Formula  Case  Theory  Remark  Result
clean W(110) surface  reaction CoCp(CO)2 → C7H4CoO2* + H* (by C-H scission; CoCp(CO)2 = dicarbonyl(cyclopentadienyl)cobalt), 1.13 nm² cell, gas at 10 Pa  transition-state theory on r2SCAN+rVV10  this method missed its lab check on sticking probabilities; the adsorbed molecule has a nearly broken bond; with estimated vibrations  log₁₀ of the Arrhenius prefactor for the surface reaction starting from the adsorbed state, in s⁻¹, at 250 °C 13.6; log k (base 10, k in s⁻¹) for the surface reaction from the adsorbed state at 250 °C 3.6
bare Ru(0001)  reaction Ru(PhEt)(Et-chd) → Ru(PhEt)* + Et-chd* (Ru(PhEt)(Et-chd) = (1-ethyl-1,4-cyclohexadiene)(ethylbenzene)ruthenium) at a full inhibitor layer of pyridine (bound by pyridine → pyridine*; 2.5 per nm²), 1.57 nm² cell, gas at 10 Pa  transition-state theory on r2SCAN+rVV10  not checked against measurements; from a constrained structure, not a true saddle; the inhibitors move aside, over an unknown barrier; with estimated vibrations  log₁₀ of the Arrhenius prefactor for the surface reaction starting from the adsorbed state, in s⁻¹, at 250 °C 15.0; log k (base 10, k in s⁻¹) for the surface reaction from the adsorbed state at 250 °C -32.2
clean Mo(110) surface  reaction MoOCl4 → MoCl4* + O* at a full inhibitor layer of butylphosphonic acid (bound by BuPO3H2 → PC4H10O3* + ½ H2; 5.9 per nm²), 1.54 nm² cell, gas at 10 Pa  transition-state theory on r2SCAN+rVV10  not checked against measurements; each molecule is taken to wait as the bound ion; from a constrained structure, not a true saddle; its electronic state is in doubt; other bonds change too; the adsorbed precursor is ionized, so this holds only at about one per cell; the inhibitors move aside, over an unknown barrier; the top may be a constrained point on the way into the layer; with estimated vibrations  log₁₀ of the Arrhenius prefactor for the surface reaction starting from the adsorbed state, in s⁻¹, at 400 °C 12.2; log k (base 10, k in s⁻¹) for the surface reaction from the adsorbed state at 400 °C -49.7
amorphous SiO2 with 4.1 OH per nm²  reaction O-[C3H9Si]* + AlMe2(OiPr) → O-AlMe(OiPr)* + [C3H9Si]Me (AlMe2(OiPr) = isopropoxodimethylaluminium) at a full inhibitor layer of (dimethylamino)trimethylsilane (bound by SiMe3(NMe2) + H* → SiC3H9* + C2H7N; 2.8 per nm²), 1.45 nm² cell, gas at 10 Pa  transition-state theory on r2SCAN+rVV10  not checked against measurements; one patch of a glass that a learned potential made; the slab has a lower form; with estimated vibrations  log₁₀ of the Arrhenius prefactor for the surface reaction starting from the adsorbed state, in s⁻¹, at 250 °C 9.0; log k (base 10, k in s⁻¹) for the surface reaction from the adsorbed state at 250 °C -6.4
amorphous Al2O3 surface with an OH density of 7.2 nm⁻²  reaction O-[C3H9Si]* + Ru(EtCp)2 → O-Ru(EtCp)* + [C3H9Si]EtCp (Ru(EtCp)2 = bis(ethylcyclopentadienyl)ruthenium) at a full inhibitor layer of (dimethylamino)trimethylsilane (bound by SiMe3(NMe2) + H* → SiC3H9* + C2H7N; 2.7 per nm²), less one molecule per cell,, 1.11 nm² cell, gas at 10 Pa  transition-state theory on r2SCAN+rVV10  not checked against measurements; one patch of a glass that a learned potential made; the slab has a lower form; with estimated vibrations  log₁₀ of the Arrhenius prefactor for the surface reaction starting from the adsorbed state, in s⁻¹, at 250 °C 11.9; log k (base 10, k in s⁻¹) for the surface reaction from the adsorbed state at 250 °C -23.0
a-Si3N4 with 4.3 NH2/nm² and 4.3 NH/nm²  reaction [C7H5O2]* + HfCl4 → Cl* + [C7H5O2]HfCl3 at a full inhibitor layer of benzoic acid (bound by PhCOOH + NH2* → C7H5O2* + NH3; 4.3 per nm²), less one molecule per cell,, 1.16 nm² cell, gas at 10 Pa  transition-state theory on r2SCAN+rVV10  not checked against measurements; its edge-sharing tetrahedra may be unusually reactive; one patch of a glass that a learned potential made; the slab has a lower form; with estimated vibrations  log₁₀ of the Arrhenius prefactor for the surface reaction starting from the adsorbed state, in s⁻¹, at 250 °C 10.8; log k (base 10, k in s⁻¹) for the surface reaction from the adsorbed state at 250 °C -6.9
amorphous HfO2 surface with an OH density of 6.7 nm⁻²  reaction O-H* + HfCpCl3 → O-Hf(C5H5)Cl2* + HCl (HfCpCl3 = trichloro(cyclopentadienyl)hafnium) at a full inhibitor layer of bis(dimethylamino)dimethylsilane (bound by SiMe2(NMe2)2 + H* → SiC4H12N* + C2H7N; 1.7 per nm²), less one molecule per cell,, 1.19 nm² cell, gas at 10 Pa  transition-state theory on r2SCAN+rVV10  not checked against measurements; from a constrained structure, not a true saddle; one patch of a glass that a learned potential made; with estimated vibrations  log₁₀ of the Arrhenius prefactor for the surface reaction starting from the adsorbed state, in s⁻¹, at 250 °C 13.1; log k (base 10, k in s⁻¹) for the surface reaction from the adsorbed state at 250 °C 8.6
bare Cu(111)  reaction [CHO2]* + HfCp(NMe2)3 → NMe2* + [CHO2]Hf(C5H5)(NMe2)2* (HfCp(NMe2)3 = (cyclopentadienyl)tris(dimethylamido)hafnium) at a full inhibitor layer of HCOOH (bound by HCOOH → CHO2* + ½ H2; 6.7 per nm²), less one molecule per cell,, 1.48 nm² cell, gas at 10 Pa  transition-state theory on r2SCAN+rVV10  not checked against measurements; an unconfirmed saddle; with estimated vibrations  log₁₀ of the Arrhenius prefactor for the surface reaction starting from the adsorbed state, in s⁻¹, at 250 °C 13.1; log k (base 10, k in s⁻¹) for the surface reaction from the adsorbed state at 250 °C 8.6
bare TiN(100)  reaction Ru(EtCp)(dmpd) → Ru(dmpd)* + EtCp* (Ru(EtCp)(dmpd) = (2,4-dimethylpentadienyl)(ethylcyclopentadienyl)ruthenium) at a full inhibitor layer of butanal (bound by butanal → C4H7O* + ½ H2; 5.6 per nm²), 1.78 nm² cell, gas at 10 Pa  transition-state theory on r2SCAN+rVV10  not checked against measurements; a surface atom is drawn up, over an unknown barrier; from a constrained structure, not a true saddle; with estimated vibrations  log₁₀ of the Arrhenius prefactor for the surface reaction starting from the adsorbed state, in s⁻¹, at 250 °C 13.9; log k (base 10, k in s⁻¹) for the surface reaction from the adsorbed state at 250 °C -49.1
native copper oxide modeled as Cu2O(100) with 5.6 bridging OH nm⁻²  reaction O-H* + RuO4 → O* and (RuO4·H)*, 1.43 nm² cell, gas at 10 Pa  transition-state theory on r2SCAN+rVV10  this method missed its lab check on sticking probabilities; an electron probably moves on adsorption  log₁₀ of the Arrhenius prefactor for the surface reaction starting from the adsorbed state, in s⁻¹, at 250 °C 11.5; log k (base 10, k in s⁻¹) for the surface reaction from the adsorbed state at 250 °C 6.5